DFT results

* the aqueous conversion of [WO2(C3H2O4)(OH)2]²⁻ (distorted octahedral, singlet, ligand bound by 2 carboxyl O) to [WO3(C3H2O4)]²⁻ (trigonal bipyramidal, singlet, ligand bound by 2 carboxyl O), balanced by liquid water; ligand, in any protonation state: malonate: ωB97M-V/SMD//B3LYP-D4 with no outer waters (remark: not checked against measurements) Gibbs energy change under standard-state conditions at 25 °C 16.2 kJ/mol
* gaseous Si(OH)3(OEt)⁺, doublet, cation of: ethoxytrihydroxysilane: ωB97X-D3(BJ) Hirshfeld spin on the OEt group 0.94
* amorphous oxide with a metal composition of In:Ga:Zn = 4:1:1, O atom (bonded to 3 In; 3.06 Å from the defect) at an O vacancy holding one H (charge +1; as H on metal; the missing O was bonded to 3 In and 1 Ga; nearest metals In at 2.2 Å, In at 2.2 Å, In at 2.3 Å, Ga at 2.4 Å and In at 3.1 Å): HSE06 on r²SCAN geometries (remark: such values missed their lab check; a learned potential made the glass) electric quadrupole coupling constant C_Q of the O-17 nucleus 6.04 MHz
* amorphous InGaZnO4 of low density (5.24 g/cm³), In atom (neighbours O at 2.02, 2.06, 2.15, 2.15 and 2.34 Å; nearest metal Ga at 3.11 Å; 4.47 Å from the defect) at an O vacancy (charge +1; the missing O was bonded to 1 Ga and 3 Zn; nearest metals Ga at 1.8 Å, Zn at 2.5 Å, Zn at 2.5 Å, Zn at 2.7 Å and Zn at 3.7 Å): r2SCAN (remark: not checked against measurements; a learned potential made the glass; this method's Ga and In couplings were 30 to 70% too small in two measured radicals; the isotropic part lacks core polarization; this form is never the stable one in HSE06) a_iso(¹¹⁵In) 69.9 MHz, ¹¹⁵In hyperfine coupling tensor principal component (smallest in magnitude) 66.1 MHz, intermediate-magnitude principal value of the ¹¹⁵In hyperfine tensor 66.7 MHz, principal ¹¹⁵In hyperfine coupling constant of greatest magnitude 77.1 MHz
* Pd2Si (space group P-62m), (20-21) surface, outer planes as cut: Pd/Pd/Si/Pd at depths of 0.0/0.6/0.7/1.0 Å: r²SCAN+rVV10//rev-vdW-DF2 (remark: not checked against measurements) surface energy γ (at mid-range chemical potentials) 1.88 J/m^2
* cyclo[C(CHCH3)CHCHCHCH] adsorbed on Rh(111): rev-vdW-DF2 (remark: this method missed its lab check) adsorption energy (negative values indicate binding) -3.64 eV, formation energy (reference species: CH4(g), H2(g)) 4.64 eV
* the gas-phase reaction AlHMe2 + NH3 → AlMe2(NH2) + H2: ωB97M(2)//PBE0-D3(BJ) (remark: not checked against measurements; the barrier from the reactants' complex may be much higher) one-step enthalpic barrier at 298 K, measured from the isolated reactants 6.9 kJ/mol
* formation of surface-bound Al(CH3CH(CH2)CH3)I and CH3CH(CH2)CH3 species from adsorbed Al(CH3CH(CH2)CH3)2I on the (111) face of Al3Sc terminated by aluminum and scandium: RPBE//rev-vdW-DF2 saddle-point energy with respect to the gaseous reactant 0.45 eV
* O adatom on Ru(0001) precovered with 9.8 CO per nm², supercell area of 1.02 nm²: rev-vdW-DF2 net QTAIM charge on the adsorbate -0.82 e, adsorption-induced work function change -0.06 eV, highest harmonic vibrational frequency of the adsorbate 472 cm-1
* GaN in the flat-layer P6_3/mmc-type hexagonal structure (planarity imposed), 4.17% of cation sites occupied by B, on a wurtzite-phase (0001) template at -3% epitaxial strain, single quasirandom Ga46B2N48 supercell: r²SCAN+rVV10 average QTAIM atomic charge of Ga 1.65 e, average QTAIM atomic charge of B 2.28 e, average QTAIM atomic charge of N -1.68 e
* Mo(NMe2)4 adsorbed on TiN(111), with a full layer of O in the places of the next N, and H on one O in three, coverage 1.08 per nm², reacted: MoC8H27N4 (with H3 from the surface, on O): r²SCAN+rVV10 (remark: not checked against measurements; an idealized termination; other products may be lower) reaction energy for chemisorption from the gas, with reaction at the surface (negative = exothermic) -2.19 eV
* In2O3(111) (bixbyite, hydroxylated, 3.4 bridging OH/nm²), band of the bend of OH bonded to Hf and In (the lower in wavenumber of 2 such; one mode per cell) at the reacting site after the step O-H* + HfCl4 → O-HfCl3* + HCl, 1.8 nm² surface cell: PBEsol (remark: not checked against measurements; the product may have lower forms) per-cell infrared absorption intensity for light polarized normal to the surface 0.2 km/mol
* aqueous reaction Si(OH)2NH(SiH2NH)3 (ring cluster model of silicon nitride) + H3O⁺ with acid hydrolysis of the Si–N bond at Si(OH)2-NH, with 3 extra explicit water molecules and 1 M etchant, via an associative route: ωB97M-V/SMD//B3LYP-D4 (remark: this method missed its lab check; ωB97M-V's Si-N barriers are far below those from measured etch rates) gas-phase electronic term ΔE‡_gas of the Gibbs energy of activation at 25 °C -110.6 kJ/mol, ΔΔG‡_solv (continuum model, 25 °C) 66.8 kJ/mol, ZPE contribution to ΔG‡ at 25 °C 21.9 kJ/mol, ΔH_therm contribution to ΔG‡(25 °C) -6.5 kJ/mol, entropic component of the activation free energy (−TΔS, 25 °C) 69.6 kJ/mol
* CoSi2 (space group Fm-3m), silver diffusing by the vacancy mechanism, substitutional on the Co site, paired with V_Co: optB86b-vdW on r²SCAN geometries (remark: not checked against measurements; an upper bound; activation energies built on it missed their lab check) barrier to long-range 3D migration 2.08 eV, highest saddle-point energy for solute jumps, relative to the most stable solute–vacancy pair 1.65 eV
* OH-terminated α-cristobalite SiO2(101) with 4.9 single Si-OH groups per nm², band of the skeletal bend at C bonded to Mo and O (mixed with the skeletal bend at Mo bonded to five C and O; the highest in wavenumber of 4 such; 2 modes per cell) at the reacting site after the step Mo(CO)6 → Mo(CO)5* + CO, 1.6 nm² surface cell: PBEsol (remark: such values missed their lab check in r2SCAN+rVV10; the product may have lower forms) intensity-weighted harmonic frequency ΣI_iω_i/ΣI_i 602 cm-1
* InP (F-43m) at a substitutional C doping level of 7.3×10²⁰ cm⁻³ (In-site dopant fraction x = 3.7%), periodic array of neutral dopants, at the undoped r2SCAN+rVV10 lattice, site symmetry 3m, no spin-orbit coupling: LAK on r²SCAN geometries (remark: not checked against measurements; another form is close in energy, and other methods may prefer it; the conduction band edge is ill-defined) change in energy on doping of the lowest minority-spin level arising from the splitting of the conduction band edge -0.573 eV, spectral weight of the lowest component of the split conduction band minimum in the minority-spin channel 26 %, ΔE on doping, 2nd-lowest split CBM level (minority spin) -0.174 eV, spectral weight of the second-lowest minority-spin level derived from the conduction-band edge 19 %, shift on doping of the third-lowest level into which the conduction band edge splits (minority spin) 0.335 eV, spectral weight of the third-lowest level into which the conduction band edge splits (minority spin) 48 %
* rhombohedral LaAlO3 (space group R-3c), oxygen divacancy (V_O–V_O), minimum-energy configuration at every charge state: DD-r²SCAN (remark: rough, as the host's stress is far from linear; not checked against measurements) defect relaxation volume for q = 0 -2.1 Å^3, rate of change of formation energy with (001) in-plane biaxial tensile strain at charge 0 54 meV/%, rate of change of the formation energy with uniaxial-stress tensile strain along [100], q = 0, lowest value over orientations -10 meV/%, dE_f/dε for uniaxial stress ∥ [100] (ε > 0 in tension, q = 0, max. over orientations) 55 meV/%
* tricarbonyl(2,3-dimethylbutadiene)ruthenium adsorbed on hydroxylated monoclinic ZrO2(-111), with 4.5 bridging OH per nm², coverage 0.75 per nm², intact: r²SCAN+rVV10 (remark: not checked against measurements) E_ads (negative for stable adsorption) -0.95 eV
* pair of neutral Mn and Zr atoms in vacuum, lowest state found, referenced to the free atoms: scalar-relativistic r²SCAN (remark: not checked against measurements; r2SCAN's free Zr atom has a configuration that isn't the lowest in CCSD(T)) energy relative to the separated atoms at R = 1.5 Å 3.451 eV, energy relative to the separated atoms at R = 1.6 Å 0.999 eV, energy relative to the separated atoms at R = 1.8 Å -1.117 eV, energy relative to the separated atoms at R = 2 Å -1.651 eV
* gas-phase ion-pair formation e⁻ + BMeF2 → BMeF⁺ + F⁻ + e⁻: ωB97M-V//ωB97X-D3(BJ) (remark: not checked against measurements) thermodynamic threshold energy at 0 K 10.87 eV
* *CHCH(CH)O → *CHCH(C)O + *H over Ir(211): RPBE//rev-vdW-DF2 activation energy from the adsorbed reactant 0.73 eV
* *CH3C → *CH2C + *H over Ni(111): RPBE//rev-vdW-DF2 (remark: not checked against measurements) reaction energy at infinite separation of the adsorbed species 0.43 eV
* an extra K atom in amorphous Si4O5N2, Fermi level at mid-gap: DD-PBE0 on r²SCAN geometries (remark: not checked against measurements; a learned potential made the glass) lowest-energy charge state 1 e
* 4H-SiC (space group P63mc), chromium in an interstitial position (Cr_i): DD-RSH-CAM (remark: a lower state may be missing; this method missed its lab check on levels) luminescence band width at 300 K for capture of an electron by the defect with charge +2 0.46 eV